First-principles data

Crystal	Space group	Case	Method	Remark	ΔE relative to the R3c configuration [meV/atom]
ScGaO3	R-3	R-3 order with 25% unlike pairs	r2SCAN	doubtful: it includes the strain energy of another functional's geometry	-2.035